Relaxed structures from a DFT study of interstitial H in amorphous In-W oxide (In:W = 5:1)

They can include metastable forms and reference structures, such as a clean host or a free molecule. Learned potentials proposed many of the starting structures, and made any amorphous part.

A periodic cell (In50O105W10), relaxed in r2SCAN:
165
Lattice="13.115 0 0 0 13.115 0 0 0 13.115" pbc="T T T"
O 7.442 4.349 0.02
O 1.923 5.548 0.193
In 1.584 11.91 0.161
O 11.068 10.623 0.329
In 6.872 11.214 0.26
W 9.553 9.37 0.435
O 6.141 2.074 0.529
O 10.617 5.724 0.507
O 5.784 9.356 0.493
O 4.754 4.461 0.593
In 4.522 0.842 0.838
In 12.247 1.602 0.761
O 12.936 7.478 0.839
O 6.155 6.691 1.18
O 10.673 0.059 1.306
In 2.79 3.908 1.319
W 6.295 4.895 1.338
In 9.623 4.049 1.42
O 0.645 10.393 1.383
O 0.293 0.025 1.516
O 8.481 10.412 1.496
O 5.812 12.432 1.479
O 3.013 12.623 1.489
O 10.325 8.444 1.72
O 8.337 2.32 1.788
In 1.798 6.958 1.785
O 3.334 8.632 1.832
O 1.025 2.679 2.073
O 12.96 5.413 2.22
In 12.004 11.638 2.195
O 3.752 2.239 2.294
In 11.463 6.834 2.311
O 11.15 2.857 2.433
O 8.028 5.115 2.414
In 5.425 8.447 2.48
In 2.02 0.909 2.645
In 9.641 0.991 2.845
O 2.851 5.438 2.753
O 5.705 4.273 3.095
In 1.784 9.909 3.109
In 12.883 3.711 3.317
O 6.44 10.092 3.274
In 5.161 11.728 3.306
O 10.529 10.753 3.404
O 1.244 7.969 3.49
In 8.474 10.636 3.692
O 8.151 12.792 3.667
O 11.785 0.03 3.96
O 4.199 0.339 4.014
O 3.388 10.763 3.998
O 0.095 10.856 4.042
O 5.503 7.075 4.058
In 4.81 2.339 4.159
O 10.134 5.643 4.181
In 7.208 5.423 4.318
O 11.761 7.592 4.29
O 9.24 8.483 4.262
In 4.003 5.472 4.432
O 1.397 0.146 4.456
O 9.607 1.862 4.702
In 11.533 9.695 4.824
O 3.34 3.528 5.032
In 0.501 6.795 4.998
O 0.114 4.605 5.129
In 10.089 3.775 5.328
W 9.837 7.167 5.349
W 12.901 12.665 5.251
In 3.16 12.273 5.447
In 8.072 0.688 5.516
O 8.09 4.036 5.544
O 6.222 1.958 5.669
O 2.38 6.175 5.728
O 5.347 11.63 5.653
O 8.354 11.104 5.817
O 5.659 5.307 5.9
O 8.153 6.764 5.882
O 6.56 9.229 5.989
O 12.705 0.947 6.324
In 5.682 7.395 6.312
O 11.959 11.309 6.253
In 1.897 4.169 6.387
O 10.681 8.518 6.436
O 1.359 11.761 6.487
O 0.537 8.319 6.631
W 6.722 10.899 6.577
O 10.666 6.038 6.798
O 3.436 0.436 7.077
In 6.821 3.922 7.132
O 9.614 0.377 7.218
O 10.648 3.268 7.209
O 3.983 8.331 7.163
O 7.069 12.902 7.175
In 5.389 1.06 7.483
In 0.207 10.225 7.504
In 2.299 7.222 7.671
O 1.078 3.181 7.942
O 3.403 5.132 7.942
In 11.943 7.338 7.941
In 12.269 2.248 7.985
O 5.069 3.116 8.028
O 0.541 6.083 8.12
In 1.756 13.065 8.201
O 7.531 2.118 8.288
O 6.254 7.37 8.306
O 6.364 10.545 8.328
In 10.182 4.758 8.649
O 8.034 4.958 8.601
W 8.731 0.809 8.679
O 13.088 0.653 8.999
O 12.312 9.089 8.992
In 8.112 7.277 9.072
In 4.831 8.806 9.067
O 0.992 11.242 9.135
W 4.108 4.149 9.336
O 8.84 9.246 9.349
O 5.325 0.068 9.383
O 10.271 6.824 9.44
O 11.882 3.714 9.537
O 9.99 1.655 9.634
In 0.678 4.599 9.633
O 2.706 8.124 9.623
O 3.876 10.779 9.611
O 8.226 12.551 9.721
O 2.74 0.102 10.053
O 3.659 2.528 10.087
In 10.685 9.599 10.118
O 5.512 4.844 10.159
In 7.507 10.618 10.189
O 2.742 4.945 10.369
In 1.938 9.979 10.497
O 6.215 9.008 10.625
O 10.864 11.587 10.559
W 4.442 12.269 10.591
In 12.711 12.555 10.612
O 1.147 2.747 10.74
In 7.57 4.389 10.674
O 9.706 4.541 10.864
O 0.244 6.026 11.144
O 7.763 6.479 11.07
In 10.967 2.805 11.242
W 2.38 1.652 11.315
O 7.499 2.406 11.285
In 2.342 6.712 11.445
O 5.931 11.624 11.474
In 9.873 6.523 11.7
O 0.346 10.902 11.754
O 4.117 0.459 11.938
O 11.541 0.783 11.914
O 1.145 0.433 11.985
O 10.803 8.515 11.982
O 4.279 7.411 12.058
O 8.633 10.689 12.114
O 3.177 11.022 12.052
In 6.371 7.675 12.208
O 1.73 8.612 12.201
In 10.097 12.388 12.391
O 12.328 3.363 12.773
O 8.145 0.158 12.89
O 2.862 2.408 12.874
O 9.611 2.647 12.878
In 12.844 9.23 12.898
W 7.823 1.929 13.024
O 8.426 8.082 12.96
In 3.732 9.217 12.957
In 12.877 5.344 13.069
